DFT results

[PBEsol] LiRh₃H₈ (space group Pm-3m): theoretical density = 6.75 g/cm^3, Fermi-level density of states = 0.34 per eV per atom
[r²SCAN] La₃YI₂O₁₂Cl₂ (space group P2): theoretical density = 5.32 g/cm^3, energy relative to competing phases = 26 meV per atom, cohesion energy = 4.92 eV per atom
[r2SCAN+rVV10] TlAu₃S₂ (space group P-3m1): theoretical density = 9.66 g/cm^3, energy relative to competing phases = 88 meV per atom, cohesion energy = 3.45 eV per atom
[r2SCAN+rVV10] Cs₄Au₂BiP (space group Amm2): theoretical density = 6.33 g/cm^3, energy relative to competing phases = 18 meV per atom, cohesion energy = 2.66 eV per atom
[r²SCAN] Th₂RuC₂ (space group I4/mmm): theoretical density = 10.70 g/cm^3, energy relative to competing phases = 101 meV per atom, cohesion energy = 7.03 eV per atom, Fermi-level density of states = 0.41 per eV per atom
[r2SCAN+D4] TaO₂(OH) (space group Ima2): theoretical density = 6.31 g/cm^3, energy relative to competing phases = 30 meV per atom
[r²SCAN] WTcSb (space group F-43m): theoretical density = 11.68 g/cm^3, cohesion energy = 5.43 eV per atom, Fermi-level density of states = 0.12 per eV per atom
[r2SCAN+rVV10] CuAg₃Al₉ (space group I4mm): theoretical density = 5.14 g/cm^3, energy relative to competing phases = 34 meV per atom, cohesion energy = 3.67 eV per atom, Fermi-level density of states = 0.32 per eV per atom
[r2SCAN+rVV10] MgSn₂F₆ (space group P3m1): theoretical density = 4.73 g/cm^3, energy relative to competing phases = 31 meV per atom, cohesion energy = 4.45 eV per atom
[r²SCAN] Ca₂Au₂Pb (space group P4/mbm): theoretical density = 9.09 g/cm^3, energy relative to competing phases = -14 meV per atom, cohesion energy = 3.53 eV per atom, Fermi-level density of states = 0.37 per eV per atom
[r2SCAN+rVV10] BaN₂ (barium diazenide) (space group I4/mmm): theoretical density = 4.99 g/cm^3, energy relative to competing phases = -249 meV per atom, Fermi-level density of states = 0.12 per eV per atom
[r²SCAN] Heusler Pd2TiSn (space group Fm-3m): theoretical density = 9.53 g/cm^3, energy relative to competing phases = 25 meV per atom, cohesion energy = 4.64 eV per atom, Fermi-level density of states = 0.57 per eV per atom